## pristine W(110), tetrakis(dimethylamido)hafnium adsorbed on a full inhibitor layer of 2,2,6,6-tetramethyl-3,5-heptanedione (enol) (bound by Hthd → C11H19O2* + ½ H2; 1.3 per nm²), less one molecule per cell,, cell footprint 1.48 nm²
transition-state theory on optB88-vdW//r2SCAN+rVV10 results
remark: not checked against measurements; with estimated vibrations
Arrhenius activation energy of molecular desorption (250 °C): 2.86 eV
log10 of the rate constant of molecular desorption in s⁻¹ (150 °C): -10.5
log10 of the rate constant of molecular desorption in s⁻¹ (250 °C): -3.9
log10 of the rate constant of molecular desorption in s⁻¹ (350 °C): 0.5